DFT results

Crystal, Symmetry, Case, Theory, Remark, CBM depth below vacuum [eV], measured
ordered Sc0.5Al0.5N, P4/mmm, "(110)-oriented surface, 4.3 Å film", DFT-LDA, -, 2.7, -
anti-CdCl2-type Cs2O, R-3m, "(11-20) surface, 10.3 Å film", HSE06@PBE, -, 1.2, Cs2O (R-3m): electron affinity = 0.6 eV (approximate)
MgSnCS, R3m, "(11-20)-oriented surface, 5.7 Å film", PBE+D3, -, 3.4, -
Al3P2As, P3m1, "(11-20)-oriented surface, 3.9 Å film", GGA-PBE, -, 3.7, -
MoSeTe, R3m, "two-dimensional (2D) nanosheet, 2 layers", r2SCAN+D3(BJ), doubtful, 4.9, -
SnGe2SeTe2, P3m1, "(11-20)-oriented surface, 8.5 Å film", HSE06@PBE, -, 3.9, -
SnPtS2Se2, Pm, "sheet, 2 layers", rev-vdW-DF2, doubtful, 5.4, -
ordered Mg0.5Zn0.5O, R-3m, "(11-20)-oriented surface, 6.0 Å film", r2SCAN meta-GGA, -, 3.7, -
ordered Ba0.5Ca0.5F2, R-3m, "(11-20)-oriented surface, 4.1 Å film", PBE0@PBE, -, 0.6, -
HfSe2, -, two-dimensional (2D) nanosheet, GGA-PBEsol, -, 5.0, -
ordered W0.25Mo0.75S0.25Se1.75, Cm, "two-dimensional (2D) nanosheet, 1 layer", PBE+D3(BJ), doubtful, 3.8, -
ordered Ga0.8Al0.2P, Imm2, "(100)-oriented surface, 7.8 Å film", r2SCAN meta-GGA, -, 4.1, -
In6TeSe3S2, -, "Bi at the S position (BiS) in a sheet, 1 in 6", r2SCAN+D3(BJ), doubtful, 5.7, -
cubic BSb, -, "(110)-oriented surface, 3.7 Å film", r2SCAN+rVV10, -, 4.1, -
LiSi2N3, Cmc21, "(110) surface, 4.6 Å film", HSE06@PBE, -, 1.6, -
MgS, P63mc, "(10-10) surface, 10.4 Å film", PBE0@PBE, -, 3.0, -
AgGaBr4, C2/m, "two-dimensional (2D) nanosheet, 2 layers", PBE+D3, -, 4.8, -
HfZrO4, -, "(010) film, about 10 Å thick (on the ordered crystal's own axes)", r2SCAN meta-GGA, -, 3.5, -
wurtzite CdS, -, "(10-10)-oriented surface, 14.3 Å film", revTPSS, -, 4.4, CdS (P63mc): electron affinity = 432 kJ/mol (300 K)
In2AlAsSb2, P3m1, "(11-20)-oriented surface, 4.5 Å film", r2SCAN meta-GGA, -, 3.7, -
orthorhombic tridymite (SiO2), C2221, "(110) surface, 13.2 Å film", GGA-PBE, -, 4.9, SiO2 (phase not stated): electron affinity = 0.9 eV
TiNiSi, F-43m, "(110)-oriented surface, 3.9 Å film", GGA-PBE, -, 4.0, -
SnSb2Te4, R-3m, "sheet, 1 layer", DFT-LDA, -, 4.4, -
Ga3P3H2, R3m, "sheet, 2 layers", DFT-LDA, doubtful, 2.3, -